NbVN2 [Pmm2], 1 + 1 superlattice by rev-vdW-DF2 -> formation enthalpy -1.36 eV atom⁻¹